First-principles data

BeHgCd3STe4 (Pm, monoclinic) | r2SCAN+SOC (remark: doubtful: it includes the strain energy of another functional's geometry) | energy of mixing from Cd4BeSTe4 and Hg4BeSTe4 in the R3m structure: -3.051 meV/atom